{"compound": "monoclinic KTlS", "space_group": "P21/m", "method": "an optimally tuned hybrid (PBE-based, with a spin-orbit correction)", "calculated difference between the minimum direct gap and the fundamental gap with the optimally tuned hybrid functional [eV]": 0.24}
{"compound": "RbNaIn2Te4", "space_group": "P4/mcc", "method": "r2SCAN+rVV10", "bulk elastic modulus [GPa]": 22}
{"compound": "rhombohedral LaY3P4", "space_group": "R-3m", "method": "r2SCAN+rVV10", "ρ [g/cm^3]": 4.60, "formation energy with respect to competing phases [meV/atom]": 14, "atomisation energy per atom [eV per atom]": 5.79, "DOS at E_F [per eV per atom]": 0.07}
{"compound": "orthorhombic HfSCl", "space_group": "Pmmn", "system": "spin-restricted", "method": "r2SCAN+rVV10", "formation energy from the elements [eV per atom]": -1.91}